formula, case, method, remark, result
"Ag single adatom on graphene, 3% biaxial stretch", -, r2SCAN+rVV10, -, "nearest C neighbor distance at the minimum-energy binding site 2.59 Å; elevation above the unadsorbed surface's outermost atom at the energetically lowest site 2.62 Å; Bader charge in the ground-state adsorption site 0.06 e; adatom local spin magnetic moment, magnitude, by Hirshfeld analysis at the energetically most favorable site 0.80 Bohr magnetons"
amorphous Ga-Zn oxide (Ga:Zn = 5:1), "O atom (bonded to 3 Ga; 3.06 Å from the defect) at an O vacancy with one H 2.4 Å away (charge -1; as H on metal; the missing O was bonded to 2 Ga and 1 Zn; the metals nearest to the vacant site are Ga at 1.5 Å, Zn at 1.7 Å, Ga at 2.1 Å, Ga at 2.6 Å and Ga at 2.9 Å)", r2SCAN, such values missed their lab check; a learned potential made the glass; metals trap two of the electrons, electric quadrupole coupling constant C_Q of the O-17 nucleus 5.60 MHz; quadrupole asymmetry parameter η 0.19
"(10-10) surface of GaN, capped with one OH per top-layer Ga and one H per top-layer N, in which 2.0 OH per nm² have been replaced by F", "reaction OH(surface) + 1/2 F2(g) → F(surface) + 1/2 O2(g) + 1/2 H2(g), 0.99 nm² slab cell", r2SCAN+rVV10, not checked against measurements, average ΔE of reaction over the coverage range from zero to the present coverage -0.59 eV
amorphous indium zinc oxide with an atomic In:Zn ratio of 1:2, "Zn atom (bonded to 4 O at 1.92 to 2.00 Å) (the lower in coupling of 2 such), pristine structure from quench run 3", HSE06 on r2SCAN geometries, such values missed their lab check; a learned potential made the glass, ⁶⁷Zn quadrupole coupling constant (C_Q) -20.8 MHz
O1 Zn1, "Li_Zn–Cu_Zn, charge -1, spin 1/2, about Cs symmetry, nucleus: Li with 4 O at 1.96 to 2.03 Å, part of the defect, 3.12 Å from the atom with the most spin", HSE06, -, a_iso(⁷Li) 0.01 MHz; ⁷Li dipolar hyperfine coupling T (A∥ = a_iso + 2T) 1.00 MHz; ⁷Li quadrupolar coupling constant CQ -0.03 MHz; Voronoi spin population of the atom 0.001 electrons
AlH3(N(CH3)3) adsorbed on Al/Sc-terminated Al3Sc(111) precovered with 2.5 (MeCp) per nm², slab cell with a surface area of 2.03 nm², rev-vdW-DF2, "the surface itself rearranges; the layer rearranges into a higher form than its reference, and a lower one may exist; it may split as it lands; may include a further rebuilding of the surface", minimum adsorbate–surface Al–Sc distance 3.12 Å; minimum adsorbate–surface H–Sc distance 2.01 Å; Al-N bond length of the adsorbed species 2.11 Å; C-N bond length of the adsorbed species 1.48 Å; length of the longest Al-H bond within the adsorbed species 1.65 Å
α-cristobalite SiO2(101) with a single-silanol density of 4.9 nm⁻², "reaction O-SiH3* + iPrOH → O-SiH2(OiPr)* + H2 (co-reactant's ligand exchange; following O-H* + SiH3(NiPr2) → O-SiH3* + HNiPr2; the grafted Si is bonded to one O of the surface), A_cell = 1.63 nm²", transition-state theory on RPBE//r2SCAN+rVV10, r2SCAN+rVV10 missed its lab check on barriers; a higher saddle may lie on the way, log_10 k(300 °C) for barrier crossing by the adsorbed reactant (k in s⁻¹) -2.1; log_10 k(400 °C) for barrier crossing by the adsorbed reactant (k in s⁻¹) -0.2
Si3N4/GaN structure with polar interfaces, N atom (bonded to 4 Ga at 1.94 to 1.99 Å; 3.1 Å from the defect's centre; 6.0 Å into the GaN from the interface at the N face (000-1) of GaN) at an N vacancy (charge 0; spin moment 1 μB; 6.0 Å into the GaN from the interface at the N face (000-1) of GaN) in a stack, HSE06 ΔSCF, atoms' shifts narrowly missed their lab check; one small model of the interface; the mean of any spin-split line, N 1s chemical shift relative to the same atom in the absence of the defect 0.00 eV